First-principles data

Calculations on interstitial O close to the interfaces between SiO2 and both polar basal faces of 4H-SiC (model 3) (4.6 Å into the 4H-SiC from interface 1, the Si face, (0001), of 4H-SiC against SiO2, bonded to 1 C + 1 Si at charge 0, bonded to 3 Si at charge -2, Fermi level at the VBM of 4H-SiC, against O2 molecules) with HISS (remark: one site in one model; not checked against measurements) yield a formation energy (charge 0) of 0.65 eV, a formation energy (charge -1) of 4.59 eV and a formation energy (charge -2) of 7.02 eV.
Calculations on the reaction Al(CO)2* + 3 F* → Al vacancy + AlF3(CO)2(g) at a top Al atom (originally bonded to 5 F) on amorphous-state AlF3 (in-plane supercell area: 1.39 nm2) with RPBE//r²SCAN+rVV10 (remark: not checked against measurements; a state may be metastable; one site of one small amorphous model) yield a desorption energy of the etch product of 1.06 eV.
Calculations on a pair made of a vacancy and substitutional Ta in α-Ti in P63/mmc (lowest-energy structure on the migration pathway) with r2SCAN (remark: a rival form or path lies close; the same calculation in PBEsol missed its lab check) yield a lowest principal value of the elastic dipole (positive if it expands the crystal) of -5.5 eV, a middle principal value of the elastic dipole (positive if it expands the crystal) of -4.3 eV and a highest principal value of the elastic dipole (positive if it expands the crystal) of -3.0 eV.
With r²SCAN on HSE06 geometries, we obtain for interstitial Ta in α-Al2O3 in R-3c (charge +2, spin 1/2, about Ci symmetry, nucleus: Al with 6 O at 1.82 to 2.02 Å, 3.71 Å from the atom with the most spin, mean of 4 alike) (remark: this charge is never the stable one; the isotropic part lacks core polarization) an isotropic ²⁷Al hyperfine coupling a of 9.91 MHz and an axial ²⁷Al hyperfine coupling b (A∥ = a + 2b) of 0.79 MHz.
With PBEsol, we obtain for the band of the symmetric C-H stretch of CH3 bonded to Si (the lower in wavenumber of 2 such; one mode per cell) at the reacting site after the step SiMe2(NMe2)2 → SiMe2(NMe2)* + NMe2* on bare monoclinic HfO2(-111) (1.3 nm² cell) (remark: such values missed their lab check in r2SCAN+rVV10; the product may have lower forms) a harmonic wavenumber of 2850 cm-1.
With harmonic transition-state theory on RPBE//rev-vdW-DF2, we obtain for the reaction TiBr4* → TiBr3* + Br* on Al-terminated γ-TiAl(110) precovered with 8.8 H per nm² (1.37 nm² cell) (remark: may be too fast, as any rise to the separated fragments isn't counted) a log10 of the forward rate constant in s⁻¹ (200 °C) of 9.7, a log10 of the forward rate constant in s⁻¹ (300 °C) of 10.3, a log10 of the forward rate constant in s⁻¹ (400 °C) of 10.7 and a log10 of the reaction probability per collision from the gas (300 °C, if the layer doesn't block it) of 0.0.
With RPBE, we obtain for a lone Os adatom at an A-type step edge on the Os(0001) surface (remark: the same calculation in r2SCAN+rVV10 missed its lab check on barriers) a barrier for descending the step by a hop, from its upper edge of 0.999 eV and a Ehrlich-Schwoebel barrier by a hop (descent saddle less terrace saddle) of -0.150 eV.
With RPBE//rev-vdW-DF2, we obtain for the surface reaction HCOOH_ads → CHOH_ads + O_ads on single-crystal Rh(100) (remark: not checked against measurements) a reaction energy (each species adsorbed separately) of 0.35 eV.
Calculations on gaseous Ru(cyclo[CHCHCHCHN])(Si(OH)3) with PBE0-D3(BJ)//ωB97X-D3(BJ) yield an energy of the triplet relative to the singlet of 47.0 kJ/mol.
Calculations on the gas-phase ligand exchange VOCl3 + Al(N(CH3)2)3 → VO(N(CH3)2)Cl2 + Al(N(CH3)2)2Cl with ωB97X-D3(BJ) yield a V-N distance (new bond in the first product) of 1.77 Å, a V-N Mayer bond order (new bond in the first product) of 1.24, a Hirshfeld charge on the V in the first product of 0.45 e, a Al-Cl distance (new bond in the second product) of 2.10 Å, a Al-Cl Mayer bond order (new bond in the second product) of 1.13 and a Hirshfeld charge on the Al in the second product of 0.57 e.
Calculations on CH3CH2OH adsorbed on the Mo(110) surface precovered with 8.9 × 10^14 Cl atoms/cm² (periodic surface cell of 1.12 square nanometres) with r²SCAN+rVV10//rev-vdW-DF2 (remark: the same calculation in rev-vdW-DF2 missed its lab check on clean surfaces) yield an adsorption energy (negative if bound) of -0.31 eV.
Calculations on the transition structure for forming InCl2 and GeH3Cl from InCl3 and GeH3 by gas-phase abstraction (doublet-state reaction) with ωB97X-D3(BJ) yield a magnitude of the imaginary frequency of 184 cm-1, a In-Ge distance (additional bond between the two reactants) of 2.83 Å, a In-Ge Mayer bond order (additional bond between the two reactants) of 0.50, a total Hirshfeld charge on the first reactant's atoms of -0.17 e and a net spin population on the first reactant's atoms of 0.68.
Calculations on a Zn atom (bonded to 5 O; 3.32 Å from the defect) at an O vacancy holding one H (charge -1; as H on metal; the missing O was bonded to 1 In, 1 Ga and 2 Zn; nearest metals Zn at 1.9 Å, Zn at 2.0 Å, Ga at 2.0 Å, In at 2.2 Å and Zn at 2.8 Å) in amorphous InGaZnO_x (In/Ga/Zn molar ratio 1/3/6) with LAK on r²SCAN geometries (remark: such values missed their lab check; a learned potential made the glass; it may ionize in a larger cell; metals trap two of the electrons, and in HSE06 such forms are almost never as stable as charge +1) yield a quadrupole coupling C_Q of ⁶⁷Zn of 13.1 MHz.
With r²SCAN+rVV10, we obtain for one CO2 molecule on a free-standing h-BN sheet one atomic layer thick with a hole made by removing 16 atoms in four pyrene-fused rings, its 10 edge atoms each bearing a single H (at the top of the barrier to passing through, sides of the relaxed defect inequivalent, one called upper) a height of its centre of mass above the sheet's mid-plane of -1.02 Å, a lateral distance of its centre of mass from the defect's centre of 0.67 Å, an acute angle between the molecule's axis and the sheet's normal of 36 degrees, a Bader charge of the molecule of -0.01 e, a shortest distance from the molecule's O to the sheet's H of 2.40 Å and a longest C-O bond length in the molecule of 1.170 Å.
Calculations on the reaction [Co(H2O)6]²⁺ + C6H8N3O2⁻ ⇌ [Co(C6H8N3O2)(H2O)3]⁺ + 3 H2O in aqueous solution (ligand, in any protonation state: L-histidinate) with PBE0-D3(BJ)/SMD//B3LYP-D4 with no outer waters (remark: the same calculation in ωB97M-V/SMD missed its lab check; the method's mean absolute error on like measurements is 10.0 log units) yield a log10 of the binding constant at 25 °C of 20.3.
With HSE06+D3(BJ), we obtain for sulfur on the oxygen site near the a-HfO2/1L-WS2 interface (within a-HfO2, 3.0 Å beyond interface 1, first shell of 3 Hf) (remark: one site in one model; a metastable level; includes a wider rearrangement of the stack; not converged with the cell's size; this method missed its lab check; includes rebonding) a mass-weighted displacement ΔQ between the charge states (+4/+3) of 27.5 amu^½ Å.